DFT results

1. splitting of the Si–O linkage of Si(NH$_2$)$_2$(OH)-OSiH$_3$ (a molecular model of silicon oxynitride) by a molecule of HF in aqueous media, plus 3 explicit H2O, etchant conc. 1 M, proceeding associatively: ωB97M-V/SMD//B3LYP-D4 (remark: this method missed its lab check; the change with temperature is unreliable; probably overstates the barrier, as another protonated group would leave first) maximum Gibbs energy rise from the reactants or any minimum to a later transition state at 80 °C 75.0 kJ/mol, log10 of the per-bond transition state theory rate in s⁻¹ at 80 °C in 1 M etchant 1.8
2. the gas-phase dissociative electron attachment e⁻ + O2 → O⁻ + O, parent molecule: oxygen: ωB97M-V//ωB97X-D3(BJ) (remark: not checked against measurements) thermochemical onset at 0 K 3.74 eV
3. monoclinic P21/c ZrO$_2$ with 6.25% cation-site Ga doping and 1.56% of O sites vacant for charge compensation, film constrained in plane to the (111) net of the polar phase, biaxially strained by +1%, own lowest-energy orientation, alloy modeled by one Zr$_{30}$Ga$_2$O$_{63}$ SQS: HSE06 on r2SCAN+rVV10 geometries (remark: not checked against measurements) calculated band gap E$_g$ (counting any defect levels) 5.14 eV
4. gallium zinc oxide (amorphous, 1 Ga per 1 Zn), Ga atom (neighbours O at 1.83, 1.84, 1.86 and 1.91 Å; nearest metal Zn at 3.05 Å; 2.6 Å from the defect) at interstitial H (charge 0; as H on metal; nearest metals Zn at 1.8 Å, Ga at 2.6 Å, Ga at 2.7 Å, Ga at 2.8 Å and Ga at 2.9 Å): LAK on r2SCAN geometries (remark: a learned potential made the glass; this form is never the stable one in HSE06) s contribution to the local spin moment in the PAW sphere -0.002 electrons, n$_p$↑ − n$_p$↓ within the atomic PAW sphere -0.003 electrons, d-orbital spin population in the atom's PAW sphere -0.001 electrons
5. substitutional Mo on the W site in amorphous W$_{50}$Si$_{20}$N$_{30}$, average over sites: r²SCAN (remark: a learned potential made the glass) Bader charge on the Mo atom 0.89 e, V$_B$(Mo) 13.8 Å3, local moment on the Mo atom 0.0 μB, first-neighbour distance of the Mo atom 2.04 Å
6. bare ruthenium(0001), inhibitor layer of phenylphosphonic acid (bound by PhPO3H2 → PC6H6O3* + ½ H2), lateral cell area: 1.57 nm²: optB88-vdW//r2SCAN+rVV10 (remark: r2SCAN+rVV10 missed its lab check on layers' densities and losses) saturated surface coverage, with filling stopped when sites run out or the energy gain per further molecule is more than 2.0 eV below that of the first 1.9 molecules per nm²
7. the gas-phase dissociative electron attachment e⁻ + MoMeCl2 → MoCl2⁻ + CH3: B2GP-PLYP-D3(BJ)//ωB97X-D3(BJ) (remark: not checked against measurements) thermochemical onset at 0 K 0.12 eV
8. process TiHF$_2$(g) + e⁻ → TiF$_2$(g) + H⁺(g) + 2e⁻: PBE0-D3(BJ)//ωB97X-D3(BJ) (remark: not checked against measurements) thermochemical onset at 0 K 16.29 eV
9. O vacancy binding two H atoms in amorphous In-Ga-Zn-O (In:Ga:Zn = 5:1:6), no. of sampled sites that can trap electrons: 7, Fermi level position: CBM: DD-PBE0 (remark: a learned potential made the glass; not checked against measurements) fraction of sites where charge state +2 has the lowest formation energy 100 %
10. gas-phase reaction Mo((CH3)3CN)2(N(CH3)2)2 → Mo((CH3)3CN)2(N(CH3)2) + N(CH3)2: r2SCAN-D4//PBE0-D3(BJ) (remark: not checked against measurements) 298 K enthalpy of reaction 297.8 kJ/mol
11. splitting of SiIN(CH$_3$)$_2$* into N(CH$_3$)$_2$* and SiI* on the NbSi$_2$(10$\bar{1}$2) surface with silicon as the outermost layer: rev-vdW-DF2 (remark: this method missed its lab check) forward activation barrier from the adsorbed reactant 0.40 eV
12. OH-terminated amorphous SiO$_2$ (4.1 OH nm⁻²), reaction O-H* + Ru(acac)2(CO)2 → O-Ru(acac)(CO)2* + Hacac (Ru(acac)2(CO)2 = bis(acetylacetonato)dicarbonylruthenium) at a full inhibitor layer of bis(dimethylamino)dimethylsilane (bound by SiMe2(NMe2)2 + H* → SiC4H12N* + C2H7N; 2.1 per nm²), lateral cell area: 1.45 nm²: HSE06-D3(BJ)//r2SCAN+rVV10 (remark: not checked against measurements; a structure isn't fully relaxed; one patch of a glass that a learned potential made; the slab has a lower form; the top may be a constrained point on the way into the layer) transition-state energy relative to the separated reactants 1.76 eV, ΔE$_{TS}$ = E$_{TS}$(with inhibitor) − E$_{TS}$(without inhibitor), best site on each surface 2.16 eV
13. Mo, vacancy-assisted diffusion of substitutional Zr on Mo sites, path: the lowest for long-range travel: GGA-PBEsol (remark: this method missed its lab check) migration barrier at a hydrostatic volumetric strain of -1.5% 1.383 eV, migration barrier at a hydrostatic volumetric strain of +1.5% 1.387 eV, migration energy at -2% biaxial strain in the (110) plane for the most favorable orientation 1.301 eV, migration energy at +2% biaxial strain in the (110) plane for the most favorable orientation 1.343 eV, lowest migration barrier over all orientations with uniaxial stress along [100] giving -1% strain 1.369 eV, lowest migration barrier over all orientations with uniaxial stress along [100] giving +1% strain 1.375 eV
14. gas-phase dissociative ionization e⁻ + Ir(acac)(CO)2 → Ir(acac)(CO) + CO⁺ + 2 e⁻, acac: acetylacetonato: ωB97M-V//ωB97X-D3(BJ) (remark: not checked against measurements) thermochemical onset at 0 K 17.03 eV
15. O-vacancy defect near the interface between SiO$_2$ and Si(111), 2-coordinated site (all Si) in amorphous SiO$_2$, 5.1 Å away from interface 2: HSE (remark: one site in one model) spin-only total magnetic moment of the supercell, charge state 0 0.00 μB, d$_{min}$(Si–Si) across the vacancy, q = 0 2.37 Å
16. wz-AlN:Sr,Ti with 12.5% Sr and 12.5% Ti as percentages of all cation sites, cell and ions relaxed to zero stress, single Al$_{36}$Sr$_6$Ti$_6$N$_{48}$ SQS cell: GGA-PBEsol ε$_⊥$(0) relative to c at fixed strain 11.01, c-axis static dielectric constant, strain-clamped 12.81
17. Ru$_2$Al$_3$ (I4/mmm), vacancies created by randomly removing Al atoms, 10% of Al sites, equivalent to 6.0 per 100 total lattice sites, no thermal vibrations, isotropic average: r2SCAN + Kubo-Greenwood on PBEsol geometries (remark: not checked against measurements) electrical resistivity in the T → 0 limit 99.2 μΩ·cm, concentration-normalised residual resistivity of the defects 17 μΩ cm per % of sites
18. WCl$_5$ adsorption on Si(100)-2×1 with a single F on each atom of every dimer, not dissociated, surface concentration 0.85E14 cm-2: ωB97M-V//r2SCAN+rVV10 (remark: not checked against measurements) adsorbate binding energy E$_b$ (more negative = stronger binding) -0.84 eV
19. bare Pt(111) slab, one impact of a neutral 6.8 eV Xe atom, incidence angle 30° from the surface normal, impact parameters 1.73 and 1.21 Å to two top-layer Pt atoms, slab at 0 K, depth measured from the topmost host atom, positive inward: r2SCAN molecular dynamics (remark: one trajectory, not a mean) depth z of the projectile 119.4 fs into the simulation -1.61 Å, depth z of the projectile 161.4 fs into the simulation -1.93 Å, depth z of the projectile 197.4 fs into the simulation -2.40 Å, depth z of the projectile 233.4 fs into the simulation -2.90 Å, depth z of the projectile 305.4 fs into the simulation -3.88 Å, depth z of the projectile 341.4 fs into the simulation -4.36 Å
20. gaseous SbHMe, name: hydrido(methyl)antimony: ωB97M-V without VV10//ωB97X-D3(BJ) magnitude of the dipole moment 0.72 D
21. an O vacancy holding one H in amorphous Sn-Zn oxide (Sn:Zn = 1:2), charge -1, with H bonded to Zn at 1.62 Å, Zn at 1.78 Å, and 2.37 Å from the nearest O: r²SCAN (remark: a learned potential made the glass; this method's wavenumbers just missed their lab check) highest-frequency H vibrational mode (harmonic) 1565 1/cm, Bader charge on H -0.44 e
22. Hf-alloyed CaTiO$_3$ perovskite with 1 Hf on the Ti sublattice per 8 formula units, cell and ions fully relaxed at 0 GPa, P1: r2SCAN+rVV10 (remark: not checked against measurements) O contribution to the valence band maximum 0.95, Ti-projected weight of the conduction band edge 0.95
23. tellurium-doped GaAs (F-43m) with a dopant concentration of 3.4×10²⁰ atoms/cm³ (1.56% of the arsenic replaced), neutral dopants in a periodic supercell, undoped r2SCAN lattice parameters, without SOC: LAK on r2SCAN geometries (remark: not checked against measurements) free electrons per dopant 1
24. a free-standing (111) film of 5 cation layers cut from polar orthorhombic (Pca21) HfO2, polar axis c, in-plane lattice relaxed, with areas as cut, bare: one-shot HSE06 on r2SCAN+rVV10 orbitals and geometries (remark: not checked against measurements; the k-mesh can miss a band edge) E$_{ea}$ relative to the bulk conduction-band edge (positively polarised face) 0.70 eV, electron affinity from the bulk CBM at the negative polar surface 3.10 eV